Computed values

Task: estimate the HSE06 result for ThB2O5 (space group Pnc2).
Answer: formation energy from the elements -3.0 eV per atom

Q: What does HSEsol give for orthorhombic Ca2SnO4 (space group #55)?
A: The formation energy from the elements is -2.6 eV per atom.

Task: estimate the r2SCAN result for rhombohedral AuInSe2 (space group #166).
Answer: formation energy from the elements -0.4 eV per atom

Q: What does HSE06 give for zinc-blende BeSe (space group #216)?
A: The formation energy from the elements is -0.9 eV per atom.

Q: What does r²SCAN0 give for triclinic SrSc7In7TiF48 (space group #1)?
A: The formation energy from the elements is -3.7 eV per atom.

Q: What does HSE06+D3 give for rhombohedral ScGaO3 (space group #148)?
A: The formation energy from the elements is -2.9 eV per atom.

Task: estimate the r2SCAN result for monoclinic Sc4Ti9C11 (space group #12).
Answer: formation energy from the elements -0.9 eV per atom

Q: What does r2SCAN give for orthorhombic Nb2InB (space group #63)?
A: The formation energy from the elements is -0.3 eV per atom.

Task: estimate the r2SCAN result for monoclinic LiNbO2 (space group #8).
Answer: formation energy from the elements -2.4 eV per atom

Task: estimate the r2SCAN result for orthorhombic Cs2BeTiS4 (space group #70).
Answer: formation energy from the elements -1.5 eV per atom

Task: estimate the r²SCAN+U result for trilayer nickelate La4Ni3O8.
Answer: formation energy from the elements -2.7 eV per atom

Task: estimate the r2SCAN result for trigonal Pd2ThSe2 (space group #164).
Answer: formation energy from the elements -1.1 eV per atom